DFT results

Compound & Space group & System & Method & Remark & Result \\
\hline
tungsten iron boride W₂FeB₂ & P4/mbm & - & LAK & - & density of states within about 0.2 eV of the Fermi energy 0.411 states/eV per atom; near-EF spin polarization 16.99 %; largest on-site spin moment 2.450 Bohr magnetons \\
lutetium tin oxide LuSnO & P4/nmm & - & HSE06 & - & density of states within about 0.2 eV of the Fermi energy 0.156 states/eV per atom \\
CGa₂Sc₄ & I4/mmm & cell parameters taken from Y₄CGa₂ & HSE06 & doubtful: the average over energy may be far from the value at the Fermi level itself, and can even change the other way & density of states within about 0.2 eV of the Fermi energy 0.170 states/eV per atom \\
HfPd₂In intermetallic & P4/mmm & - & MS-B86bl & - & density of states within about 0.2 eV of the Fermi energy 0.480 states/eV per atom; mean magnitude of the group velocity on the Fermi surface 4.329 10⁵ m/s \\